Simulation summary

| Crystal | Symmetry | Theory | Remark | Net moment [μB per atom] | experiment |
|---|---|---|---|---|---|
| NiFeInO4 | Pc | r2SCAN+U | - | 0.0 | NiFeInO4 (Fd-3m): saturation moment per atom 0.357 μB (slowly cooled from 1400 C) |
| Mg19SiN10S2 | P63/mmc | r²SCAN | - | 0.0 | - |
| Cu3In2Sb4 | P-42m | r2SCAN+rVV10 | - | 0.0 | - |
| Y2Mg2O5 | R32 | r²SCAN | - | 0.0 | - |
| BaSr2MoSe6 | P-1 | r²SCAN | - | 0.0 | - |
| LiPb3MnTa4S9 | R3m | r2SCAN+rVV10 | - | 0.0 | - |
| Sr3Y2P4 | C2/m | r²SCAN | - | 0.0 | - |
| SrCr3Ga5 | P-3m1 | r²SCAN | - | 0.0 | - |
| TiNb3O6 | R-3 | r2SCAN+U+rVV10 | - | 0.0 | - |
| Ni6Fe10O21 | P-3 | r2SCAN+U | - | 0.0 | - |
| NbVN2 | P63/mmc | r²SCAN | the magnetic order is undecided | 0.0 | - |
| HoGaBr6 | C2/c | r2SCAN+rVV10 | 4f moments left out | 0.0 | - |
| YCu3O6 | P63mc | r²SCAN | - | 0.0 | - |
| langbeinite-type Cs2Ni2Mo3O12 | - | r2SCAN+U | the magnetic order is undecided | 0.0 | - |
| Ho4Ga2AlSi2 | Amm2 | r²SCAN | 4f moments left out; the magnetic order is undecided | 0.0 | - |
| Mn2Co3Be20Al5 | I-4m2 | r²SCAN | the magnetic order is undecided | 0.1 | - |